HSE06 + spin-orbit coupling run on CaCd2As2 in P-3m1, electrons finished: (S²σ/τ)_max at T = 300 K = 2.6 ×10¹⁰ W/(m K² s), (S²σ/τ)_max at T = 600 K = 9.9 ×10¹⁰ W/(m K² s), (S²σ/τ)_max at T = 900 K = 25 ×10¹⁰ W/(m K² s)
r²SCAN + spin-orbit coupling run on ordered BaTe0.75Se0.25 in Cmmm, holes finished: (S²σ/τ)_max at T = 300 K = 6.8 ×10¹⁰ W/(m K² s), (S²σ/τ)_max at T = 600 K = 21 ×10¹⁰ W/(m K² s), (S²σ/τ)_max at T = 900 K = 35 ×10¹⁰ W/(m K² s)
r²SCAN + spin-orbit coupling run on Ag3In(PO4)2 in C2/m, electron transport finished: (S²σ/τ)_max at T = 300 K = 2.8 ×10¹⁰ W/(m K² s), (S²σ/τ)_max at T = 600 K = 7.7 ×10¹⁰ W/(m K² s), (S²σ/τ)_max at T = 900 K = 14 ×10¹⁰ W/(m K² s)
HSE06 + spin-orbit coupling run on Y2AgAuO4 in P-6m2, electrons finished: max. power factor/τ (Seebeck magnitude ≥ 100 μV/K, T = 300 K) = 4.7 ×10¹⁰ W/(m K² s)